First-principles data

Formula, Case, Theory, Remark, Result
missing oxygen atom in amorphous Sn-Zn oxide with an Sn-to-Zn atomic ratio of 2:1, mean value over the sites, DD-PBE0, a learned potential made the glass; not checked against measurements, lowest single-hop migration barrier of the vacancy in charge state +2 0.72 eV
"F at an interstitial site in low-density amorphous InGaZnO4, ρ = 5.53 g cm⁻³", mean value over the sites, DD-PBE0, a learned potential made the glass; not checked against measurements; a lower hop is often missed; one hop doesn't show how mobile it is, minimum migration barrier for a single F hop in the -1 charge state 1.15 eV
amorphous indium gallium zinc oxide (In:Ga:Zn = 2:3:1 in atomic ratio) with interstitial chlorine, mean value over the sites, HISS, a learned potential made the glass; not checked against measurements; a lower hop is often missed; one hop doesn't show how mobile it is, minimum migration barrier for a single Cl hop in the -1 charge state 1.11 eV
"O_i defect in amorphous Ga-Zn oxide, cation ratio Ga:Zn = 1:2", mean value over the sites, DFT-r2SCAN, a learned potential made the glass; not checked against measurements; it may sooner change its charge at some sites; a lower hop is often missed, "lowest single-hop barrier (charge -2, the spare oxide ion moves on) 0.79 eV"